With HSE06, we obtain for Al on B's site next to Si on B's site in h-BN (P63/mmc) (at the measured lattice, charge 0, spin 1/2, about C1 symmetry, nucleus: Si with 3 N at 1.68 to 1.71 Å, part of the defect and with the most spin) (remark: the isotropic part lacks core polarization) a ²⁹Si isotropic hf coupling (Axx + Ayy + Azz)/3 of -769 MHz and an anisotropic ²⁹Si hyperfine constant b (A∥ = a + 2b) of -59.7 MHz.

Calculations on Mg on Si's site next to Si on N's site in beta-Si3N4 (P63/m) (charge -2, spin 1/2, on the N site with 3 Si at a mean 1.74 Å, about Cs symmetry, nucleus: Si with 4 N at 1.75 to 1.76 Å, 2.83 Å from the atom with the most spin) with PBEsol on HSE06 geometries (remark: the isotropic part lacks core polarization) yield a ²⁹Si isotropic hf coupling (Axx + Ayy + Azz)/3 of 5.66 MHz and an anisotropic ²⁹Si hyperfine constant b (A∥ = a + 2b) of -1.54 MHz.